{"compound": "AlGa3As2Sb2", "space_group": "P3m1, no. 156", "system": "-1% (11-20) biaxial strain", "method": "HSE", "theoretical band-gap energy [eV]": 0.18}
{"compound": "RuScCa2O6", "space_group": "Fm-3m, no. 225", "method": "WC", "remark": "not the ground state", "theoretical band-gap energy [eV]": 0.00}
{"compound": "MgWO4", "space_group": "I41/a", "method": "GGA-PBEsol", "theoretical band-gap energy [eV]": 3.02, "experiment": "MgWO4 (wolframite, P2/c): band gap 4.06 eV (direct, optical absorption)"}
{"compound": "CsCaAt3", "space_group": "P63/mmc", "method": "LDA (VWN)", "theoretical band-gap energy [eV]": 2.43}
{"compound": "Cu3W", "space_group": "Pmm2, no. 25", "method": "r²SCAN", "theoretical band-gap energy [eV]": 0.00}
{"compound": "TaLuN2O", "space_group": "Ima2, no. 46", "method": "DD-r2SCANH", "theoretical band-gap energy [eV]": 1.95}
{"compound": "Ga2SiS", "space_group": "I-42d, no. 122", "system": "uniaxially strained by +1% along [100]", "method": "DD-RSH-CAM", "remark": "doubtful: the step to a band edge, which was taken from another method's bands, may not hold here", "theoretical band-gap energy [eV]": 2.07}
{"compound": "O1-NiO2", "space_group": "P-3m1", "system": "+4.5% shear strain between [11-20] and [0001]", "method": "r2SCAN+D3(BJ)", "theoretical band-gap energy [eV]": 1.30}